DFT results

GGA-PBEsol gives a (100) film of ScAlGe (about 8 Å thick (on the ordered crystal's own axes), with In for the outermost Al) a mean distance to the nearest neighbour of 2.636 Å, a height between the outermost atoms of 6.607 Å and a distance from a replaced site to the nearest atom of the rest of the film of 2.692 Å.